optB86b-vdW run on HgIn2Te2Cl4 (space group P2/m) finished: density = 4.89 g cm⁻³
r2SCAN meta-GGA run on Na2Be2AsP (space group Pmma, #51) finished: atomic volume = 17.9 A^3/atom
phonons alone in PBEsol, at 300 K run on SrNiN (space group P42/mmc) finished: electronic mean free path ℓ at T = 300 K = 33.2 nm
r2SCAN meta-GGA run on AcNi2 (space group Fd-3m, #227) finished: calculated band-gap energy = 0.00 eV
r2SCAN with independent particles and r2SCAN's gap run on Cs2HfF6 (cesium hexafluorohafnate) (space group P-3m1, #164), gap: own, wavelength: 589, thickness: 500 finished: IPA optical dielectric constant = 2.40
DFT (PBE) run on MnVSe (space group F-43m, #216) finished: effective electron mass mn* in the direction of lowest mass = 0.41 m_0, largest principal value of the conduction-band effective mass tensor = 0.41 m_0, electron density-of-states effective mass = 0.92 m_0, splitting between the lowest and next conduction bands at the conduction band minimum = 1.01 eV, minimum interband spacing to the next-higher band over near-edge electron states = 0.89 eV, hole effective mass in the lightest direction = 0.85 m_0
HSE06 hybrid DFT run on SiTeO4 (space group Pnma) finished: atomic volume = 15.4 A^3/atom
r2SCAN+rVV10 run on Zn3F7 (space group I-4m2, #119) finished: net magnetic moment μ = 0.08 Bohr magnetons per atom